Simulation summary

crystal & theory & remark & result \\
\hline
amorphous SiO2/largely crystalline HfO2 with an oxide layer whose cations are 50% La and 50% Pr & r2SCAN & a learned potential made the glass & V_t shift -0.665 V; added thickness 2.898 Å; excess energy per cation over the crystalline oxide -0.491 eV \\
ZrNi2Ga on 3C-SiC(001) & r2SCAN with HSE06 band edges & this method failed its lab check & Schottky barrier height for electrons 0.74 eV; Schottky barrier height for holes 1.49 eV \\
PdSi/Si(111), with segregated In & r2SCAN with HSE06 band edges & this method failed its lab check & Schottky barrier height for electrons 0.71 eV; Schottky barrier height for holes 0.41 eV \\
Pd3S(110)/TiNb3O6(10-11) interface & r2SCAN+rVV10 with HSE06 band edges & this method failed a lab check: a barrier's change between two metals on one substrate & Schottky barrier height for electrons 0.95 eV; Schottky barrier height for holes 0.40 eV \\